CuFe [R-3m] / EAM (force field) / lowest optical phonon at the zone centre (negative if imaginary) 94.87 cm⁻¹
GaInS2, sheet, biaxial strain ε_∥ = +1% / DFT-PBE / lowest optical phonon at the zone centre (negative if imaginary) 54.00 cm⁻¹
Ni7PtGe2Si6 [Pm] / MACE-MPA-0 (machine-learned potential) / lowest optical phonon at the zone centre (negative if imaginary) 73.12 cm⁻¹
Zr3Sr2BaO9 [P-3m1] / DFT-PBEsol / lowest optical phonon at the zone centre (negative if imaginary) -138.6 cm⁻¹
LuYLa2O6 [P3m1] / SevenNet-l3i5 (machine-learned potential) / lowest optical phonon at the zone centre (negative if imaginary) 56.15 cm⁻¹
L12 Pd3Fe / EAM (force field) / lowest optical phonon at the zone centre (negative if imaginary) 134.7 cm⁻¹
AuCaAs [P6_3/mmc], +1% biaxial strain parallel to (10-10) / vdW-DF-cx / lowest optical phonon at the zone centre (negative if imaginary) -49.57 cm⁻¹
AgMgP [Pnma], +3% (001) biaxial strain, out-of-plane dimension fixed / CHGNet 0.3.0+D3(BJ) (machine-learned potential) / lowest optical phonon at the zone centre (negative if imaginary) 11.98 cm⁻¹
CdMgNF [P3m1] / PET-OMat-S (machine-learned potential) / lowest optical phonon at the zone centre (negative if imaginary) 70.40 cm⁻¹
ScRbO2 [R-3m] / DFT (LDA) / lowest optical phonon at the zone centre (negative if imaginary) 97.24 cm⁻¹
BiTeCl (bismuth tellurochloride) [P6_3mc], +4.5% (0001) biaxial strain, out-of-plane dimension fixed / PBE+D3(BJ) / lowest optical phonon at the zone centre (negative if imaginary) 16.85 cm⁻¹
WPbSe4 [I4_1/a] / DFT-PBEsol / lowest optical phonon at the zone centre (negative if imaginary) 21.13 cm⁻¹